crystal & functional & specific resistance [fΩ m²] \\
\hline
Σ = 5 (310) boundary in molybdenum containing sulfur in interstitial void 3 & LDA (SIESTA, on a learned potential's structure, basis: double-ζ polarised, mesh ang: 28, reach ang: 12, transmission mesh ang: 130) & 1.200 \\
Mo Σ7(123) GB + C_i (site 1) & LDA (CP2K, unrelaxed, minimal basis) & 0.5351 \\
Σ27(115) copper grain boundary with sulfur occupying interstice 1 & LDA (CP2K, on a learned potential's structure) & 0.6236 \\